Computed values

derived from a search for surface states (r2SCAN) run on PrZrO2N (P21/c) (remark: may differ on a face or cut of like energy; 4f levels left out) finished: surface band gap as a percentage of the bulk gap at the semi-local level = 98 %
r2SCAN+rVV10 run on ZnGa2SiAs4 (I-42m) finished: r2SCAN full-QHA average linear CTE at 300 K = 6.3 ×10⁻⁶ K⁻¹, absolute ratio of negative- to positive-Grüneisen mode contributions to thermal expansion at 300 K, calculated with r²SCAN = 7 %
r2SCAN+rVV10 run on O4Ru (#15) finished: net spin moment = 0.00 μ_B/atom
r²SCAN run on Fe7Ga (#139), (100) surface plane (remark: on (100), next to Fe) finished: r2SCAN dissociative adsorption energy of H2 (adjacent fragments) = -1.60 eV
r2SCAN+rVV10 run on SeSnTh (#129) finished: density = 9.03 g/cc, formation energy ΔEcp relative to the most competing phases = -98 meV atom⁻¹, cohesive energy per atom = 5.61 eV atom⁻¹, density of states at the Fermi level = 0.22 per eV per atom
r²SCAN run on Bi3Pt (#204) finished: net spin moment = 0.00 μ_B/atom
r²SCAN run on Al4CuInS8 (#160), (01-12) surface plane finished: surface energy γ = 0.38 J/m²
HSE run on Li2NiO3 (#12) finished: calculated energy gap = 2.87 eV
r²SCAN run on Hf3In4 (#127) finished: net spin moment = 0.00 μ_B/atom
HSE run on B2CrGaO6 (#148) finished: calculated energy gap = 5.08 eV
r2SCAN+rVV10 run on AlCuHg2Te4 (#31), neutral vacant Hg site finished: change in net magnetic moment per vacancy = 0.00 μB
r2SCAN+rVV10 run on AlFO4S (#2) finished: electron effective mass for density of states calculations = 0.53 m_e, density of states effective mass of holes mdh = 11.35 m_e, smallest vertical gap to the next band up among states near the conduction band edge = 1.75 eV, electron effective mass in the lightest direction = 0.50 m_e, largest principal value of the conduction-band effective mass tensor = 0.58 m_e, abs(Ec↑ − Ec↓) = 0.00 eV